r2SCAN+rVV10 gives the ligand transfer F* + Ga(NMe2)3 → NMe2* + GaF(NMe2)2, which hands NMe2 to a top Zr atom (originally bonded to 6 F) on (-111) surface of β-ZrF₄ (1.80 nm² cell) a Bader charge of the reacting Zr atom at the transition state of 2.74 e, a Bader charge of the reacting F atom at the transition state of -0.76 e, a Bader charge of the reacting Ga atom at the transition state of 1.80 e and a Bader charge of the reacting N atom at the transition state of -1.21 e.